Simulation summary

At the r2SCAN level, the recoil ejection of S from the surface of initially clean Mo(100) surface with S at a coverage of 7.6 × 10¹⁴ cm⁻² (T = 0 K, cell area A = 0.79 nm², outward recoil ⊥ surface, outermost S bound to 5 substrate Mo atoms) shows a mean sulfur-molybdenum bond length to the surface before the kick of 2.64 Å, a Bader partial charge on the recoil sulfur atom before it is kicked of -0.76 e and a mean Bader charge on the bonded Mo neighbors before the kick of 0.46 e.